Computed values

With HISS, we obtain for V_S + H near the interface of amorphous Al2O3 on single-layer MoS2 (at a depth of 1.5 Å in single-layer MoS2 from interface 1) (remark: one site in one model; the same calculation in HSE06 missed its lab check) a transition level above valence band of monolayer MoS2 (0/-1) of 1.22 eV. Calculations on V_S near the interface of amorphous SiO2 deposited on monolayer MoS2 (1.5 Å from interface 1 on the monolayer MoS2 side, 3-fold Mo-coordinated site) with r²SCAN+rVV10 (remark: one site in one model; one charge is only metastable; a nearby site is lower; a lower state of another sort isn't counted; includes a wider rearrangement of the stack; not converged with the cell's size; a broken-symmetry spin state; the same calculation in HSE06 missed its lab check) yield a transition level above valence band of monolayer MoS2 (-1/-2) of 2.09 eV.